## BeAl2O4 in Pnma
r2SCAN results
electron DOS mass mde: 0.44 m₀
effective conduction band density of states (300 K): 7.2e+18 per cm³
energy separation to the next conduction band: 1.70 eV
hole eff. mass: 1.8 m₀
density of states effective mass of holes: 2.5 m₀
effective density of states in the valence band at 300 K: 9.9e+19 per cm³

## Ba₃Zn₈ in Immm
r2SCAN results
compression modulus: 37 GPa

## C₁₂H₁₆BrFN₂Pd in P1̄
r2SCAN+rVV10 shifted to the HSE06 gap results
RI (long-wavelength limit): 1.76
high-frequency dielectric constant ε∞: 3.10
index of refraction at 589 nm: 1.80
zero-frequency electronic birefringence Δn(0): 0.280
589 nm birefringence: 0.319
Abbe coefficient: 26

## YHfZr2N4 in R3m
r2SCAN results
nearest-neighbour bond length d(Hf–N): 2.26 angstrom
nearest-neighbour bond length d(Zr–N): 2.29 angstrom
nearest-neighbour bond length d(Y–N): 2.39 angstrom

## Tl6SeO12 in R-3
r2SCAN results
electronic density of states at the Fermi level N(EF): 0.018 per eV per atom

## EuGa₂Al₂ in I4/mmm
r2SCAN results
average Bader volume of Eu: 20.4 Å3
average Bader volume of Ga: 27.1 Å3
average Bader volume of Al: 12.5 Å3

## DyAgSi in P-62m
r2SCAN results
Bader partial charge averaged over Dy sites: 1.56 e
Bader partial charge averaged over Ag sites: -0.49 e
Bader partial charge averaged over Si sites: -1.07 e

## MgTi2O4 in P1
r2SCAN+U shifted to the HSE06 gap results
principal refractive index at 589 nm approximately along b*: 2.23
real part of the refractive index at 589 nm with the electric field 38° off the a axis: 2.48
RI at 589 nm (8° from the c axis): 2.58

## Zr₃Co₄Ge₂Si₂ in Immm
r2SCAN results
logarithmic volume derivative of the magnetic moment: 2.83
hydrostatic bulk modulus: 162 GPa

## CaBi₂ScO₆ in R3
r2SCAN results
average volume per atom: 14.5 A^3/atom

## BaZnF₄ (barium zinc fluoride) in Cmc2₁
r2SCAN + SOC results
SOC-induced valence-band spin splitting: 0.00 meV
spin splitting of the conduction band: 0.00 meV

## ordered LaCoSn₀.₅Si₀.₅ in P4mm
r2SCAN results
colour parameter L*: 72
a* coordinate in CIELAB color space: -1
CIELAB b*: 0.00
CIELAB chroma C*: 1

## NaCuHfSe₂S in Cmcm
r2SCAN results
electron DOS mass mde: 0.84 m₀
effective conduction band density of states (300 K): 1.9e+19 per cm³
energy separation to the next conduction band: 0.06 eV
hole eff. mass: 0.54 m₀
density of states effective mass of holes: 0.93 m₀
effective density of states in the valence band at 300 K: 2.2e+19 per cm³

## LaPd₄P₂ in P4₂/mnm
r2SCAN results
principal component of the electric field gradient at the lanthanum site: -5.49 ×10²¹ V/m²
La quadrupolar asymmetry parameter ηQ: 0.87
absolute value of eQV_zz/h at the lanthanum nucleus: 27.3 MHz
highest ν_NQR(La): 5.39 MHz
principal component of the electric field gradient at the phosphorus site: -5.29 ×10²¹ V/m²
P quadrupolar asymmetry parameter ηQ: 0.54

## RbAs₄O₆I in P6/mmm
r2SCAN+rVV10 results
heat of formation: -1.42 eV atom⁻¹

## BiTiO₃Cl in C2/m
r2SCAN+rVV10 results
2p-projected electron count per O site in the occupied bands: 4.9
band center ε_2p − E_VBM of occupied O states: -2.59 eV
3p-projected electron count per Cl site in the occupied bands: 5.5
band center ε_3p − E_VBM of occupied Cl states: -1.75 eV